Computed values

Crystal	System	Method	Remark	Excess energy per surface area (mean of both faces, relative to the crystal and free HF and H2O at 0 K) [J/m²]	Energy relative to the bulk monoclinic (P21/c) phase and free HF and H2O at 0 K [meV per cation]
substrate-free ZrO2 film with a thickness of 8 cation layers, cut parallel to the (101) plane of the polar Pca21 crystal	polar along c, each face carrying 3 × 2 F in place of 3 O per 37 Å²	r2SCAN on r2SCAN+rVV10 geometries	not checked against measurements; includes the effect of the field from its faces' net charge; it may have no barrier to the lower form; only metastable	-1.065	-258.0